Computed values

Calculations on the reaction MoO2(acac)2 → MoO2(acac)2* (between the inhibitors; MoO2(acac)2 = bis(acetylacetonato)dioxomolybdenum) at a full inhibitor layer of bis(dimethylamino)dimethylsilane (bound by SiMe2(NMe2)2 → SiC6H17N2* + ½ H2; 2.0 per nm²) on bare Mo(110) (1.54 nm² cell) with optB88-vdW//r2SCAN+rVV10 (remark: not checked against measurements; the inhibitors move aside, over an unknown barrier; the top may be a constrained point on the way into the layer) yield a transition-state energy (relative to the separated reactants) of -0.01 eV.

With ωB97M-V//ωB97X-D3(BJ), we obtain for the gas-phase dissociation InH3⁺ (in loosely held pieces) → InH2⁺ + H (remark: not checked against measurements) a dissociation energy at 0 K of 0.07 eV.

Calculations on the removal of one surface atom as IrCl3(g) on initially bare Ir(111), after adsorbing 5.2 Cl per nm² (0.76 nm² cell) with r2SCAN+rVV10 (remark: not checked against measurements; an upper bound) yield a removal energy (at the easiest site found, with any ligands taken from the surface) of 7.97 eV.

Calculations on rutile TiO2 with 2 Mg for Ti and 2 O vacancies in 8 formula units (lowest arrangement found, stress-free, space group P1, the ideal rutile cell's axes a ≤ b) with DFT-LDA (remark: the same calculation in r2SCAN+rVV10 missed its lab check; the rutile cell is probably only metastable; undoped rutile TiO2 comes out much too soft) yield a soft-mode frequency along a of 55 cm-1, a soft-mode frequency along b of 128 cm-1, a soft-mode frequency along c of 435 cm-1, a soft-mode share of the ionic permittivity along a of 0.12, a soft-mode share of the ionic permittivity along b of 0.11 and a soft-mode share of the ionic permittivity along c of 0.14.